| Compound | System | Functional | Remark | Shortest Re-Re distance within the cluster [Å] | Shortest distance to a surface Si atom [Å] | Net Bader charge on the cluster [e] | Net Hirshfeld spin moment on the cluster [μB] | Adhesion energy against the free cluster frozen in this shape (positive if bound) [eV] |
|---|---|---|---|---|---|---|---|---|
| a 6-atom Re cluster on bare C54-TiSi2(001) | lowest heaped or upright form | r2SCAN+rVV10 | the thin slab distorts; the surface is metastable, as it has a lower form | 2.35 | 2.41 | -1.84 | 0.0 | 17.51 |